InLa2CaS in P4/mmm, No. 123 / r²SCAN / atomic volume: 32 A^3/atom
CoTi6Se2 in P-62m, No. 189 / AM05 / atomic volume: 15 A^3/atom
ZrNbSn in I4/mmm, +3% biaxial strain in the (110) plane / r2SCAN+D3(BJ)-ATM / atomic volume: 22 A^3/atom
MgYGaSn in Pmmm / r2SCAN+rVV10 / atomic volume: 22 A^3/atom
Na4GaI2Cl3 in Cm / r²SCAN / atomic volume: 28 A^3/atom
Ru4ZrMg in F-43m, No. 216, ε_biax = +2% in the (001) plane / HSE / atomic volume: 16 A^3/atom
RbKAuAs in P21/m / GGA-PBEsol / atomic volume: 30 A^3/atom
ordered BeSe0.5S0.5 in Cmmm, No. 65 / GGA-PBEsol / atomic volume: 16 A^3/atom